First-principles data

At the PET-OMAD-S (machine-learned potential) level, Hg incorporated on the Ga sublattice (Hg(Ga)) in Cu6GaSn [P-6m2] (sublattice concentration 1/6) shows a substitution energy E_sub of 0.5 eV. At the PBE+rVV10L level, In4ScAlAs5N [P3m1] (remark: doubtful: it includes the strain energy of another functional's geometry) shows an E_form of -0.2 eV atom⁻¹. According to DFT (PBE), ordered Sc0.5Al0.5N [R-3m] has a V/N of 10 Å³/atom. According to DFT (PBEsol), the (110) surface plane of roquesite (copper indium sulfide) (3.9 Å thin film) (remark: doubtful: it includes the strain energy of another functional's geometry) has a surface energy per unit area of 0.5 J/m².